Calculated properties

When a neutral C interstitial in Ta2O5 [Cmmm] (28-atom cell, from the pure elements) is calculated with HSE06 (remark: doubtful: it includes the strain energy of another functional's geometry), the E_form is 3.78 eV.

We ran PBEsol on the point defect V_{K} (q = 0) in K2Te2Zn [#15] (30-atom cell, chemical potentials of the pure elements) and found that its E_form is 2.84 eV.

We ran r2SCAN on the point defect H_{i} (q = 0) in PdPtSb2 [#164] (36-atom cell, chemical potentials of the pure elements) and found that its E_form is 1.10 eV.

We ran LDA on the point defect V_{Mg} (q = 0) in CrGaMgS4 [#74] (28-atom cell, chemical potentials of the pure elements) (remark: doubtful: it includes the strain energy of another functional's geometry) and found that its E_form is 4.14 eV.